r²SCAN+U run on CrVWO6 in P42nm finished: formation energy with respect to competing phases = -2 meV atom⁻¹